First-principles data

Within ωB97X-D3(BJ), the silylation channel of the gas-phase VCl4 + SiH4 reaction leading to V(SiH3)Cl3 + HCl is found to have an entropy of reaction at 298 K and 1 bar of 21.8 J/(mol K) and a reaction zero-point energy change ΔE_ZPE of -3.3 kJ/mol.